Computed values

We ran HLE17 on Mg5ZnSe3Te3 (P3m1) (+1.5% biaxial strain in the (11-20) plane) and found that its hole eff. mass (directional harmonic avg.) is 0.604 m_0.

We ran r2SCAN+D3(BJ) on HfZrV2Se8 (P2/m) (remark: doubtful: the cells may be in different spin or electronic states, so their differences needn't come from the stated change) and found that its net magnetization is 0.18 μB per atom.

We ran HSE06+D3(BJ) on C20H28I2O4 (P2_1/c) and found that its calculated min. direct gap is 4.725 eV, its shear modulus (VRH average) is 4.49 GPa, its Hill Young's modulus EH is 11.47 GPa and its polycrystalline Poisson's ratio ν (Hill average) is 0.279.

When CaHgPH (R-3m) is calculated with AM05, the electron effective mass is 0.54 m_0.

When InBiS (C2/m) is calculated with r2SCAN+D3(BJ), the lattice constant a is 12.47 Å, the unit-cell parameter b is 4.082 Å, the length of lattice vector c is 7.848 Å, the density ρ is 6.543 g/cm³, the mean nearest-neighbour (NN) spacing is 2.663 Å and the β (conventional cell) is 115.2 °.

We ran r2SCAN on In4AlN4As (R3m) (-1.2% uniaxial strain along [0001]) and found that its cell volume per atom is 16.5 Å3/atom.

When SrVCoP2 (I-4m2) is calculated with LDA, the net magnetization is 0.06 μB per atom.

We ran r2SCAN+D3(BJ) on Ga8Te3Se5 (P3m1) (+1.5% biaxial strain in the (0001) plane) and found that its cell volume per atom is 27.3 Å3/atom.

We ran r2SCAN on MgCdHgSe3 (C222_1) and found that its hole eff. mass (directional harmonic avg.) is 0.285 m_0, its shear modulus (VRH average) is 15.41 GPa, its Hill Young's modulus EH is 41.93 GPa, its polycrystalline Poisson's ratio ν (Hill average) is 0.360 and its polycrystalline longitudinal sound velocity is 3.537 km s⁻¹.

When Nb8Pt (Fmmm) is calculated with GFN1-xTB (tight binding), the shear modulus (VRH average) is 44.46 GPa, the Hill Young's modulus EH is 117.4 GPa, the polycrystalline Poisson's ratio ν (Hill average) is 0.320, the polycrystalline longitudinal sound velocity is 4.226 km s⁻¹, the transverse acoustic velocity vT in polycrystalline form is 2.172 km s⁻¹ and the Debye temperature ΘD from the average sound velocity is 274.5 K.

We ran DD-PBE0 on HgTl2PbBr4 (C2/m) (-1.5% biaxial strain in the (100) plane) and found that its calculated energy gap is 2.60 eV.

When BaSrAg2P2 (P-3m1) is calculated with MS2 (remark: doubtful: the gap is so narrow that the bands may be inverted), the hole eff. mass (directional harmonic avg.) is 0.106 m_0.

When BaSrMgS2I2 (Cmmm) is calculated with r2SCAN (remark: doubtful), the hole eff. mass (directional harmonic avg.) is 0.825 m_0.

We ran WC on Zn2HgS2Te (Cm) (on the lattice of Cd2HgS2Te) (remark: doubtful: the gap is so narrow that the bands may be inverted) and found that its hole eff. mass (directional harmonic avg.) is 0.108 m_0.

We ran r2SCAN on SrCaMg2Zn2Ge4 (C222) (-2% uniaxial strain along [001]) and found that its cell volume per atom is 20.9 Å3/atom.

When NiAgB2Br8 (P-3m1) is calculated with PBEsol, the cell volume per atom is 25.4 Å3/atom.